| compound | symmetry | system | theory | remark | result |
|---|---|---|---|---|---|
| zinc blende Si0.5Ge0.5 | F-43m | pair made of a B-for-Si substitution and the Si vacancy, alloy in an ordered configuration | DFT (r2SCAN) | B_Si–v_Si can rearrange into a lower defect | E(0/1-) - E_VBM 0.23 eV; E(1-/2-) - E_VBM 0.60 eV |
| Nb7TaLi8O24 | R3 | Nb-on-Ta antisite | r2SCAN with HSE06 band edges | further charges may be stable | E(4+/0) - E_VBM 0.92 eV; E_CBM - E(4+/0) 4.12 eV |
| Nb2MnS6 | C2/m | - | r2SCAN+rVV10 | - | monolayer thickness t (top to bottom atomic plane) 3.62 Å; center-to-center distance between adjacent layers in the bulk 5.95 Å; nearest atom-pair distance across the interlayer gap 3.40 Å |
| CoSr2Ge2O7 | P-42_1m | (100) surface, terminated by half a layer of CoO over O | r2SCAN+U | - | Δz of surface Co (positive away from the slab center) -0.58 Å; Δz of surface O (positive away from the slab center) -0.69 Å |
| MgAgAsO4 | I-4 | Mg-on-As antisite | r2SCAN with HSE06 band edges | further charges may be stable | E(0/1-) - E_VBM 1.77 eV; E_CBM - E(0/1-) 1.74 eV; E(1-/2-) - E_VBM 2.98 eV; E_CBM - E(1-/2-) 0.54 eV |
| ordered Cd0.25Zn0.75Te | P-43m | (110) surface, terminated by Te over 2 Zn, from the bulk band edges | hybrid DFT (HSE06) | - | E_vac − E_CBM 3.7 eV |
| ScLi2IO6 | R3 | O interstitial | hybrid DFT (HSE06) | further charges may be stable | E(2+/0) - E_VBM 1.43 eV; E_CBM - E(2+/0) 3.24 eV; E(0/2-) - E_VBM 3.64 eV; E_CBM - E(0/2-) 1.02 eV |
| Ga2InN3 | Cmc2_1 | C-for-N substitution, at (0, 0.19, 0.59), Wyckoff 4a | r2SCAN with HSE06 band edges | - | ZPL of the conduction-band-to-defect transition (initial charge state 0) 1.17 eV; dFC (electron capture, initial charge state 0) 0.41 eV; mean phonon energy of the q → q − 1 electron-capture transition with q = 0 54 meV; lower bound to the Huang-Rhys S factor for electron capture at a centre in charge state 0 7.6; classical ΔEb for nonradiative electron capture at charge 0 0.35 eV; PL peak position for radiative electron capture by the 0 charge state 0.76 eV |
| Ca7LiGe3H3 | Pnma | Ge vacancy, 4c site (0.39, 0.25, 0.42), most favorable growth conditions for this defect | r2SCAN with HSE06 band edges | further charges may be stable | midgap formation energy 0.41 eV |
| epsilon-bismuth oxide | - | O vacancy, 4c site (0.25, 0.25, 0.49), most favorable growth conditions for this defect | r2SCAN with HSE06 band edges | further charges may be stable | formation energy (charge +2, Fermi level at VBM) -3.46 eV; formation energy (charge 0, Fermi level at VBM) 1.52 eV; formation energy (charge -1, Fermi level at VBM) 4.75 eV; formation energy (charge -2, Fermi level at VBM) 7.82 eV |
| wurtzite ZnO | P63mc | N on O's site next to interstitial Zn | DFT (r2SCAN) | - | E(2+/1+) - E_VBM -0.41 eV |
| titanium dioxide | I4_1/amd | W_i migration, anatase, q = +6 | DFT (r2SCAN) | In r2SCAN a form with the displaced host atom further from the guest, or the host further rearranged, lies up to 0.5 eV below the lowest compact form | 3D migration energy barrier Em 2.61 eV |
| BaLaAgTe3 | Cmcm | (011) surface, ending in Ag over Te | r2SCAN+rVV10 | - | occupied surface-state level above the bulk VBM 0.32 eV; average surface stress (fxx + fyy)/2 (positive in tension) 0.7 N/m |
| Tm3Al2 | P42/mnm | (101) surface, ending in Al over Tm | DFT (r2SCAN) | - | electron work function 3.9 eV |
| ω-Zr | P6/mmm | (0001) surface, ending in half a plane of Zr over 2 Zr | DFT (r2SCAN) | - | Δz of surface Zr (positive away from the slab center) -0.30 Å |
| zircon-type hafnium silicate | - | W-for-Si substitution | hybrid DFT (HSE06) | - | emission linewidth at 300 K for electron capture by the +2 charge state 0.86 eV |